Calculated properties

Compound	Space group	Case	Functional	Result	experiment
Mo3B	Cmcm, orthorhombic	-	MACE-MPA-0 (machine-learned potential)	shear modulus (Hill average) 91.39 GPa; Young's modulus (Hill average) 247.7 GPa; Poisson's ratio (Hill average) 0.355; longitudinal speed of sound in a polycrystal 6.562 km/s; transverse speed of sound in a polycrystal 3.110 km/s; elastic Debye temperature 441.7 K	-
MnSe	-	nanosheet, lattice parameters set to FeSe values	DFT (PBE)	largest spin moment on one atom 1.541 μB	-
bcc Ta	-	-	DFT (PBE)	bulk modulus 195 GPa	bulk modulus 196 GPa (bcc, single crystal, 300 K, adiabatic)
Hf7ZrN8	P-6m2, hexagonal	under biaxial strain of +2% in the (10-10) plane	MACE-MPA-0 (machine-learned potential)	energy relative to the unstrained cell 15.07 meV/atom; mean in-plane stress, positive in tension 9.865 GPa	-
Al2NP	R3m	-	PET-MAD-S 1.6 (machine-learned potential)	elastic constant C44 60.92 GPa; Poisson's ratio (Hill average) 0.265; Vickers hardness (empirical estimate) 10.22 GPa; longitudinal speed of sound in a polycrystal 8.762 km/s; transverse speed of sound in a polycrystal 4.954 km/s; elastic Debye temperature 666.8 K	-
Si3CO8	C2, monoclinic	-	PBE0@PBE	calculated band gap 8.66 eV	-
Zr4S2Se3Te3	P3m1, trigonal	-	DFT (LDA)	density of states within about 0.4 eV of the Fermi level 0.558 states/eV per atom	-
Nb4SiCN2	C2/m, monoclinic	under biaxial strain of +4.5% in the (001) plane	DFT (PBEsol)	calculated band gap 0.00 eV	-